First-principles data

HfZrFeSi2 in C2/m by r2SCAN => partial DOS of Hf 5d states at EF per eV and Hf atom 0.46, partial DOS of Zr 4d states at EF per eV and Zr atom 0.60, partial DOS of Fe 3d states at EF per eV and Fe atom 0.87, partial DOS of Si 3p states at EF per eV and Si atom 0.099